{"compound": "bulk SiGe (F-43m) in which Zn substitutes for 6.25% of the Si (N_Zn = 1.5×10²¹ cm⁻³)", "system": "ordered alloy, neutral dopants in a periodic supercell, undoped r2SCAN lattice parameters, without SOC", "method": "LAK on r2SCAN geometries", "remark": "not checked against measurements; the band is ill-defined at some k-points", "spectral weight kept by the unfolded band (at the Fermi surface) [%]": 53, "share of the band on Zn (at the Fermi surface) [%]": 8.0, "share of the band on the replaced atom before doping (at the Fermi surface) [%]": 2.6}
{"compound": "S-substituted 3C-SiC (F-43m) at a doping level of 1.5×10²¹ atoms/cm³ (3.12% of C lattice positions)", "system": "regularly spaced neutral dopants, constrained to the pristine r2SCAN cell, no SO coupling", "method": "r²SCAN", "remark": "not checked against measurements", "spectral weight kept by the unfolded band (at the Fermi surface) [%]": 68, "share of the band on S (at the Fermi surface) [%]": 4.2, "share of the band on the replaced atom before doping (at the Fermi surface) [%]": 0.9}